HSE06+D3(BJ) gives a neutral Se monovacancy (VSe) (site 1 of 2) in In$_2$TeSe (P3m1, No. 156) (32 atoms per supercell, pure elements as reference) (remark: doubtful: it includes the strain energy of another functional's geometry) a defect formation enthalpy ΔH$_f$ of 3.29 eV.

r²SCAN+D3(BJ)-ATM+SOC gives As substituting for Ge (site 1 of 3) in Ba2Mg3AlGe4 (P-4m2) (12.5% As) a D(E) averaged from about 0.4 eV below to about 0.4 eV above E$_F$ of 0.188 states/eV per atom.

DFT-PBEsol predicts that AuInSTe (Cm, No. 8) has a D(E) averaged from about 0.4 eV below to about 0.4 eV above E$_F$ of 0.347 states/eV per atom, a VRH shear modulus G of 7.93 GPa, an E$_{Hill}$ of 22.70 GPa, a Poisson's ratio (Voigt–Reuss–Hill average) of 0.431, a longitudinal sound speed in the polycrystalline material of 3.099 km/s and a transverse elastic wave velocity in the polycrystal of 1.075 km/s.

DFT-HSE06 gives the LaCoBN(100) surface (P4/nmm, No. 129) (5.5 Å slab) an electron work function of 3.00 eV.

WC predicts that the (11-20) surface plane of Ba$_2$PdGe (barium palladium germanide) (R3m, No. 160) (4.5 Å slab) (remark: doubtful: it includes the strain energy of another functional's geometry) has a surface energy σ of 0.70 J/m².

r²SCAN+SOC gives Sb substituting for W (next to 4 S and 2 Se) in a sheet of WSSe (25% Sb) an electron work function of 5.30 eV.

DFT-r2SCAN predicts that a Te atom occupying a Se lattice site (TeSe) in Ti$_3$Se$_2$ (titanium selenide) (I4/mmm, No. 139) (1/10 substitution) (remark: doubtful: it includes the strain energy of another functional's geometry) has a ΔE$_{sub}$ of 1.13 eV.

DFT-PBEsol gives the (110) surface plane of VTaNbC$_3$ (vanadium tantalum niobium carbide) (I4mm, No. 107) (8.7 Å slab) a D(E) averaged from about 0.2 eV below to about 0.2 eV above E$_F$ of 0.484 states/eV per atom.

HSE12s predicts that the intermetallic NbMo$_3$(110) surface (Fm-3m, No. 225) (4.5 Å slab) (remark: doubtful: it includes the strain energy of another functional's geometry) has a surface energy σ of 3.07 J/m².

DFT-r2SCAN predicts that a neutral Mn monovacancy (VMn) in MgMnHfSe$_4$ (magnesium manganese hafnium selenide) (Imma, No. 74) (28 atoms/cell) has a spin polarization near the Fermi level of 31.28 %, a total spin magnetic moment of the cell of 5.003 Bohr magnetons and a largest atomic spin magnetic moment of 4.315 Bohr magnetons.

DFT-PBEsol gives Al substituting for Ge in Mg4Ir2GeSi (P-6m2) (1 in 4) a ΔE$_{sub}$ of 0.00 eV.

CHGNet 0.3.0 (machine-learned potential) gives the (010) surface plane of TiVO$_4$ (titanium vanadium oxide) (Imm2, No. 44) (9.4 Å slab) a surface energy σ of 0.44 J/m².

SOGGA predicts that a neutral Cu interstitial (Cu$_\text{i}$) in SrVZnF$_6$ (strontium vanadium zinc fluoride) (P312, No. 149) (27 atoms/cell) has a total spin magnetic moment of the cell of 7.998 Bohr magnetons and a largest atomic spin magnetic moment of 2.525 Bohr magnetons.

DFT-r2SCAN predicts that intermetallic RuIr$_2$NiAl$_4$ (P4mm, No. 99) has a D(E) averaged from about 0.2 eV below to about 0.2 eV above E$_F$ of 0.205 states/eV per atom.

DFT-r2SCAN gives the (100) surface of CaRuSn (P4/nmm) (13.5 Å film) a D(E) averaged from about 0.2 eV below to about 0.2 eV above E$_F$ of 0.515 states/eV per atom.

HISS gives the (10-10) surface plane of Hf$_6$GaP$_2$ (hafnium gallium phosphide) (P-62m, No. 189) (6.2 Å slab) an electron work function of 3.85 eV.